## isolated C adatom on single-layer WSe2
r²SCAN+rVV10 results
distance to the nearest Se atom (at the easiest hop's saddle): 1.87 Å
height above the clean surface's outermost atom (at the easiest hop's saddle): -0.12 Å
Bader charge (at the easiest hop's saddle): -0.81 e
magnitude of its Hirshfeld spin moment (at the easiest hop's saddle): 0.00 μB